DFT results

Task: estimate the r2SCAN ΔSCF on r2SCAN+rVV10 geometries result for an N atom (in a molecule with no bond to the surface; bonded to 2 H and C; accepting an H bond from O, donating an H bond to O) of intact adsorbed BuNH2 on amorphous SiO2 surface with OH at an areal density of 4.1 nm⁻² (coverage 0.69 per nm²) (remark: its lab check passed, but had no case like this; one small patch, and a learned potential made the glass; the surface is metastable, as it has a lower form).
Answer: EB(N 1s) (adsorbate-free surface E_vac = 0, calibrated to one experimental line) 405.15 eV

Task: estimate the HSE06 ΔSCF on r2SCAN+rVV10 geometries result for a surface N atom (bonded to 2 H and Si, and to Sn of the adsorbate; donating 2 H bonds to N; 0.1 Å below the adsorbate-free surface's top heavy atom) beside intact adsorbed SnCl4 on (0001) face of beta-Si3N4 bearing 6.0 NH2 and 6.0 NH species per square nanometre (coverage 0.67 per nm²) (remark: its lab check passed, but had no case like this).
Answer: EB(N 1s) (adsorbate-free surface E_vac = 0, calibrated to one experimental line) 403.15 eV and N 1s relative binding energy (substrate line set to zero) 2.71 eV